{"formula": "Cs2MgZnAg2Se4", "sg": "C222", "xc": "DFT (PBEsol)", "average electron effective mass [mₑ]": 0.26}
{"formula": "SnZn4Te5", "sg": "Imm2", "xc": "r2SCAN meta-GGA", "average electron effective mass [mₑ]": 0.71}
{"formula": "PbBiO2F", "sg": "P21/m", "xc": "PBEsol+D3", "average electron effective mass [mₑ]": 0.56}
{"formula": "InGa3Al2P6", "sg": "Pmm2", "xc": "DFT-LDA", "remark": "doubtful", "average electron effective mass [mₑ]": 0.30}
{"formula": "PbAg2SiSTe3", "sg": "Cm", "xc": "BEEF-vdW", "average electron effective mass [mₑ]": 0.56}
{"formula": "BaCa2S3", "sg": "Immm", "xc": "HLE16", "average electron effective mass [mₑ]": 0.71}
{"formula": "LiLaS2", "sg": "R3m", "xc": "r2SCAN meta-GGA", "remark": "doubtful", "average electron effective mass [mₑ]": 1.11}
{"formula": "Cu3Al2GaS6", "sg": "C2/m", "xc": "LDA+U", "remark": "doubtful", "average electron effective mass [mₑ]": 0.37}
{"formula": "Sr2SnSe3", "sg": "P-3m1", "xc": "DFT (PBEsol)", "average electron effective mass [mₑ]": 0.23}
{"formula": "RbGeH2", "sg": "C2", "xc": "r2SCAN meta-GGA", "average electron effective mass [mₑ]": 0.43}
{"formula": "Be4CdSSe4", "sg": "Imm2", "xc": "DFT (PBEsol)", "remark": "doubtful", "average electron effective mass [mₑ]": 0.37}
{"formula": "NaAlP2SeS5", "sg": "P1", "xc": "rVV10", "average electron effective mass [mₑ]": 0.41}
{"formula": "CaMgSe2", "sg": "Cmcm", "xc": "r2SCAN meta-GGA", "average electron effective mass [mₑ]": 0.32}
{"formula": "Bi6S2Se2Te5", "sg": "C2/m", "xc": "r2SCAN meta-GGA", "average electron effective mass [mₑ]": 0.16}
{"formula": "Cs2Be2Br5Cl", "sg": "Cm", "xc": "PBEsol+D3(BJ)", "average electron effective mass [mₑ]": 0.36}
{"formula": "BaMgSF2", "sg": "P4mm", "xc": "DFT (PBEsol)", "average electron effective mass [mₑ]": 0.46}
{"formula": "CdBi2HfO6", "sg": "R3", "xc": "DFT-LDA", "average electron effective mass [mₑ]": 0.90}
{"formula": "CsKS2", "sg": "Imm2", "xc": "DFT (PBEsol)", "average electron effective mass [mₑ]": 0.71}
{"formula": "Ca2Mg2PAsI2", "sg": "P2/m", "xc": "HISS+SOC", "average electron effective mass [mₑ]": 0.30}
{"formula": "YIn2AlN4", "sg": "I-4", "xc": "DFT (PBEsol)", "average electron effective mass [mₑ]": 0.26}
{"formula": "Ca4Zn2SbAsBi2", "sg": "Cm", "xc": "r2SCAN meta-GGA", "average electron effective mass [mₑ]": 0.32}
{"formula": "LuScSi2O7", "sg": "C2", "xc": "DFT-LDA", "average electron effective mass [mₑ]": 1.96}
{"formula": "Ti4Pt4SnSi3", "sg": "P-43m", "xc": "LAK", "average electron effective mass [mₑ]": 0.62}
{"formula": "Li2TaNbO4", "sg": "P-3m1", "case": "2:2 superlattice", "xc": "r2SCAN meta-GGA", "average electron effective mass [mₑ]": 2.17}